First-principles data

| formula | system | functional | remark | distance r(Fe–Si) to the nearest Si (counting atoms neighbouring Fe or its initial position) [Å] | longitudinal spring constant between iron and its nearest silicon atom among the neighbors of its relaxed and initial positions [eV/Å²] | distance r(Fe–Si) to the 2nd nearest of the Si atoms adjacent to Fe or to its site before relaxation [Å] | Fe–Si bond-stretching force constant k (2nd closest Si among the neighbours of Fe and of its original site) [eV/Å²] | d(Fe–Si) for the 3rd closest Si neighboring Fe or its starting site [Å] | longitudinal spring constant between iron and its 3rd nearest silicon atom among the neighbors of its relaxed and initial positions [eV/Å²] |
|---|---|---|---|---|---|---|---|---|---|
| 4H-SiC | point defect Fe(C), 4H polytype, quasi-cubic (k) C site, charge +1, 1 unpaired electron, Fe relaxed off the site, like an interstitial beside a vacancy | GGA-PBEsol | from a small supercell, whose images affect the defect strongly | 2.10 | 14.8 | 2.11 | 13.9 | 2.11 | 12.9 |